Computed values

| compound | space group | method | formation enthalpy [eV per atom] | lab value |
|---|---|---|---|---|
| CrSi2 | I4/mmm, tetragonal | r2SCAN | -0.27 | CrSi2 (P6222): formation enthalpy -80 kJ/mol (298 K) |
| CdSe2O5 | C2/c, monoclinic | r2SCAN+rVV10 | -1.02 | CdSe2O5 (phase not stated): formation enthalpy -828 kJ/mol, or -1.07 eV/atom (298.15 K) |
| Np2Ru3Si | R-3m | r2SCAN | -0.58 | - |
| ordered Ba0.5Sr0.5Pb3 | Fm-3m, cubic | r2SCAN | -0.45 | - |
| Zr3Ga5 | Cmcm | r2SCAN | -0.67 | - |
| Y3GaO6 | Cmc2_1, orthorhombic | r2SCAN | -3.45 | - |
| Ti6N | P-31m, trigonal | r2SCAN | -0.60 | - |
| MgWRh2 | P4/mmm, tetragonal | r2SCAN | -0.33 | - |
| TiTe | P6_3/mmc, hexagonal | r2SCAN | -0.76 | - |
| HfMnGe | Pnma | r2SCAN | -0.62 | - |
| Zr2IrZn | P2_1/m, monoclinic | r2SCAN | -0.69 | - |
| V2MnSi6 | C222, orthorhombic | r2SCAN | -0.37 | - |